Simulation summary

| compound | symmetry | case | theory | result |
|---|---|---|---|---|
| MnZr15O32 | P1 | - | DFT (r2SCAN) | formation energy -3.6 eV per atom |
| MgTi4N5 | Immm | - | r2SCAN+rVV10 | density 5.01 g/cm³; energy above competing phases 6 meV/atom; cohesive energy 6.42 eV/atom; states at Fermi level 0.29 per eV per atom |
| Ba2Ta5O9 | P4/mmm | - | DFT (r2SCAN) | volume 13 Å³ per atom |
| Bi16Sc15SbO48 | R3 | - | r2SCANh | formation energy -2.4 eV per atom |
| bismuth orthoniobate | Pnna | lead substitutional on bismuth (Pb_Bi) | the study of a defect (r2SCAN, against HSE06's band edges) | defect's formation energy in mid-gap, under the growth that favours it 0.25 eV |
| half-Heusler ThNiSn | - | - | r2SCANh | formation energy -0.8 eV per atom |
| Na2Mn(SO4)2 | C2/c | - | r2SCAN+U+rVV10 | calculated band gap 5.0 eV |
| LaGeI | P-3m1 | - | rev-vdW-DF2 | volume 32 Å³ per atom |